[DFT-PBEsol] Cs₂GeI₄ (space group I4/mmm) (remark: without LO-TO splitting): highest-frequency Γ mode without LO–TO splitting = 91 cm⁻¹
[DFT-PBEsol] PbBe₃S₃Se (space group Pmm2) (remark: without LO-TO splitting): highest-frequency Γ mode without LO–TO splitting = 597 cm⁻¹